Simulation summary

optB86b-vdW predicts that the (11$\bar{2}$0) face of rhombohedral LiAuH$_{2}$ in R$\bar{3}$m, rhombohedral (thickness t = 4.7 Å) has an ionization potential of 5.31 eV.
GGA-PBEsol gives the (100) face of tetragonal CaCu$_{2}$GeS$_{4}$ in I$\bar{4}$2m, tetragonal (thickness t = 8.7 Å) an ionization potential of 4.99 eV.
HSE predicts that the (100) face of monoclinic BaAgVTe$_{3}$ in P2$_{1}$/m, monoclinic (thickness t = 7.8 Å) has an ionization potential of 4.93 eV.
DFT-LDA predicts that a (100) film of Cs3Rb2I5 (about 8 Å thick ({211} on the underlying cubic axes), with Na for the outermost Cs) has an ionization potential of 6.00 eV.
rMS-RPBEl predicts that a (11-20) film of SrGeF (about 8 Å thick (on the ordered crystal's own axes), with Pb for the outermost Ge) has an ionization potential of 3.26 eV.
r²SCAN+D3(BJ) predicts that the (001) face of monoclinic Zn$_{2}$SiF$_{8}$ in C2/m, monoclinic (thickness t = 8.5 Å) has an ionization potential of 8.77 eV.
GGA-PBEsol predicts that the (11$\bar{2}$0) face of trigonal NaIrS$_{2}$ in P$\bar{3}$m1, trigonal (thickness t = 9.1 Å) has an ionization potential of 4.46 eV.
SCAN+rVV10 predicts that a sheet of monoclinic ordered Hf$_{0.2}$Zr$_{0.8}$Se$_{2}$ in C2/m, monoclinic (layer count 2) has an ionization potential of 5.92 eV.
HSE gives the (0001) face of rhombohedral Sn$_{2}$Se$_{3}$ in R$\bar{3}$c, rhombohedral (thickness t = 13.0 Å) (remark: doubtful: this k-mesh is coarse for a metal) an ionization potential of 5.18 eV.
HISS gives the (100) face of tetragonal Cd$_{4}$SSe$_{2}$Te in I$\bar{4}$2m, tetragonal (thickness t = 15.3 Å) (remark: doubtful: the cell's symmetry or starting geometry may have kept it from a lower structure) an ionization potential of 5.18 eV.
r²SCAN predicts that the (11$\bar{2}$0) face of hexagonal BaCdOPo in P6$_{3}$mc, hexagonal (thickness t = 6.7 Å) has an ionization potential of 4.71 eV.
rVV10 predicts that a sheet of In2PbF4 in I4/mmm (1 layer) has an ionization potential of 5.45 eV.
HSE06+D3 predicts that a sheet of monoclinic BiSb$_{3}$S$_{3}$Te$_{3}$ in Pm, monoclinic (layer count 2) (remark: doubtful) has an ionization potential of 5.14 eV.
r²SCAN+D3(BJ) predicts that the (010) surface of Li3AlGa2O6 in Cm (9.2 Å film) has an ionization potential of 6.25 eV.
r²SCAN predicts that a (11-20) film of Cs$_{2}$KI$_{3}$ (around 10 Å thick, {110} surface in the parent cubic setting) has an ionization potential of 5.45 eV.
r²SCAN gives the (101) face of tetragonal Rb$_{2}$TeAt$_{6}$ in I4/m, tetragonal (thickness t = 20.2 Å) an ionization potential of 5.69 eV.
HSE predicts that the (010) face of orthorhombic BeZnS$_{2}$ in Pmn2$_{1}$, orthorhombic (thickness t = 21.7 Å) has an ionization potential of 6.63 eV.
r²SCAN predicts that the (100) face of orthorhombic BiPO$_{4}$ in Cmcm, orthorhombic (thickness t = 7.0 Å) has an ionization potential of 6.42 eV.
optB86b-vdW gives a neutral vacancy on the Sn sublattice in a sheet of Sn$_{3}$S$_{4}$Se$_{2}$ (36-atom simulation cell) (remark: doubtful) an ionization potential of 6.04 eV.
GGA-PBEsol gives a sheet of ZrNCl an ionization potential of 6.47 eV.
HSEsol predicts that a (001) film of SrS (thickness ≈ 15 Å, Zn substituted for the outermost Sr) has an ionization potential of 6.97 eV.
HSEsol gives the (010) surface of LiSeAsS in Cm (13.2 Å film) an ionization potential of 5.53 eV.
HSE gives the (101) face of tetragonal U$_{2}$N$_{2}$Te in I4/mmm, tetragonal (thickness t = 3.7 Å) an ionization potential of 3.01 eV.
HSEsol gives Pb incorporated on the Sb sublattice (site 2 of 2) in a sheet of InSbSe (1-in-12 replacement) (remark: doubtful) an ionization potential of 5.37 eV.
WC predicts that the (010) surface of InGa2As2Sb in Cm (10.5 Å film) has an ionization potential of 4.74 eV.
vdW-DF-C09 gives a sheet of trigonal GaTeSiAs in P3m1, trigonal (layer count 2) (remark: doubtful) an ionization potential of 5.30 eV.
r²SCAN+rVV10 gives the (110) face of monoclinic LaCN$_{2}$F in P2$_{1}$/m, monoclinic (thickness t = 6.3 Å) (remark: doubtful: the cells may differ in a second way, such as a distortion that only some of them made, so their differences needn't come from the stated change) an ionization potential of 5.59 eV.
r²SCAN predicts that the (001) surface of KLiCu2Br4 in I222 (4.2 Å film) has an ionization potential of 5.54 eV.
HSE03 gives the (110) surface of rock-salt ZnO in Fm-3m (6.0 Å film) an ionization potential of 6.01 eV. As measured, ZnO (P63mc) has an ionisation energy of 8 eV (approximate).
r²SCAN+D3(BJ) gives a sheet of ZrPt2S6 in C2/m (1 layer) an ionization potential of 6.35 eV.
r²SCAN+rVV10 predicts that the (11$\bar{2}$0) face of hexagonal NaICl$_{2}$ in P6$_{3}$/mmc, hexagonal (thickness t = 10.9 Å) has an ionization potential of 6.12 eV.
r²SCAN+D3(BJ) gives a sheet of In2Ga4Te3S3 (remark: doubtful) an ionization potential of 5.75 eV.